crystal; symmetry; expt.; functional; result
rhombohedral Be2Zn5S4Se3; #160; -; DFT-HSE06; volume per atom 19.4 Å^3/atom
hcp Ar; -; Ar (solid, Fm-3m): band gap 14.17 eV (exciton absorption spectrum); HSE06+D3; calculated lowest direct bandgap 10.20 eV